In-Ga-Zn oxide (amorphous, 2:1:3 metal atomic ratio), In atom (bonded to 5 O; 3.90 Å from the defect) at interstitial H (charge +1; as a hydroxyl; nearest metals Ga at 2.5 Å, In at 2.5 Å, Ga at 2.8 Å, Zn at 2.9 Å and In at 2.9 Å) by r²SCAN (remark: not checked against measurements; a learned potential made the glass; without the cell's charged background, about 0.2 eV higher per unit of positive charge; with the core hole its sign may differ) → initial-state In 1s binding-energy shift (relative to its element's mean in the defect-free film) 0.23 eV, initial-state In 1s binding-energy shift (relative to the same atom without the defect) -0.01 eV
In-Ga-Zn oxide (amorphous, 3:1:1 metal atomic ratio), In atom (bonded to 5 O; 3.61 Å from the defect) at an O vacancy with one H 3.9 Å away (charge +1; as H on metal; the missing O was bonded to 1 In and 3 Zn; the metals nearest to the vacant site are Zn at 2.0 Å, Zn at 2.1 Å, Zn at 2.4 Å, In at 2.5 Å and In at 3.0 Å) by r²SCAN (remark: not checked against measurements; a learned potential made the glass; without the cell's charged background, about 0.2 eV higher per unit of positive charge; with the core hole its sign may differ) → initial-state In 1s binding-energy shift (relative to its element's mean in the defect-free film) 0.30 eV, initial-state In 1s binding-energy shift (relative to the same atom without the defect) 0.34 eV